Calculated properties

* clean Ru(0001), butylamine adsorbed, cell footprint 1.01 nm²: r2SCAN+rVV10 closest N···Ru contact, N of the molecule to Ru of the surface 2.21 Å, Q_Bader(adsorbate) 0.09 e